DFT results

r2SCAN gives B at an interstitial site (B<sub>i</sub>) in α-nickel(II) sulfide (remark: with the framework broken) a binding energy of one added B atom of -2.33 eV.

r2SCAN predicts that B at an interstitial site (B<sub>i</sub>) in Hf5 N2 (C2/c, No. 15) has a binding energy of one added B atom of 0.66 eV, a volume that one added B atom takes up of 5.7 Å³ and a change of the cell's net moment with one B atom added of 0.00 μB.

r2SCAN gives B at an interstitial site (B<sub>i</sub>) in C1 Hf5 N4 (R-3m, No. 166) (remark: with one N atom pushed out of its site) a binding energy of one added B atom of -2.86 eV and a volume that one added B atom takes up of 14.1 Å³.

r2SCAN predicts that B at an interstitial site (B<sub>i</sub>) in Ge1 Si7 Ti8 (P-1, No. 2) has a binding energy of one added B atom of -1.24 eV, a volume that one added B atom takes up of 6.9 Å³ and a change of the cell's net moment with one B atom added of 0.00 μB.